DFT results

SnSi₆C₂Ge₅ in #1, Sb_Ge center (site 1 of 5), substitution level 1/10
functional: DFT-HSE06
density of states within about 0.4 eV of the Fermi level: 0.104 states/eV per atom

Mo₃W₂Nb₄ in #164, Hf_Nb center (14-fold site), substitution level 1/16
functional: DFT-PBEsol
remark: doubtful: the average over energy may be far from the value at the Fermi level itself, and can even change the other way
density of states within about 0.4 eV of the Fermi level: 0.601 states/eV per atom

Nb6Si5 in C2/c, neutral Nb vacancy (5-fold site), 44-atom cell
functional: r²SCAN+rVV10
density of states within about 0.4 eV of the Fermi level: 0.492 states/eV per atom

Sc₅Si₃ in #193, Bi_Si center, substitution level 1/12
functional: DFT-r2SCAN
density of states within about 0.4 eV of the Fermi level: 0.618 states/eV per atom

SrAg2InGa in Imm2, neutral Sr vacancy, 25-atom cell
functional: WC
density of states within about 0.4 eV of the Fermi level: 0.444 states/eV per atom

Sn₂Ni₄CaSr in #187, neutral V_Ni center (7-fold site), 32-atom host supercell
functional: DFT-r2SCAN
density of states within about 0.4 eV of the Fermi level: 0.619 states/eV per atom

WC-type TaN
functional: DFT-r2SCAN
density of states within about 0.4 eV of the Fermi level: 0.039 states/eV per atom
shear modulus (Hill average): 259.2 GPa
Young's modulus (Hill average): 627.4 GPa
elastic constant C11: 681.9 GPa
elastic constant C12: 212.2 GPa
elastic constant C13: 150.8 GPa
measured: TaN (ε, P-62m): Young's modulus 575.65 GPa (293 K)

MgFe6P4 in P-6m2, As substituting for P (6-fold site), 1 in 12
functional: DFT (LDA)
density of states within about 0.4 eV of the Fermi level: 1.084 states/eV per atom

Ti₃C₂Si MAX phase, Li_Ti center (6-fold site), 16.7% Li-doped
functional: DFT (LDA)
density of states within about 0.4 eV of the Fermi level: 0.336 states/eV per atom

GaIn₈Mg₆ in #148
functional: DFT (LDA)
density of states within about 0.4 eV of the Fermi level: 0.417 states/eV per atom

Cr3Si-type PtTi₃
functional: BEEF-vdW
density of states within about 0.4 eV of the Fermi level: 1.285 states/eV per atom

Zr₃NO in #148, neutral V_Zr center, 30-atom host supercell
functional: DFT-r2SCAN
density of states within about 0.4 eV of the Fermi level: 0.457 states/eV per atom